Simulation summary

* InGa3Se3S, sheet: optB88-vdW valence band maximum below the vacuum level 5.95 eV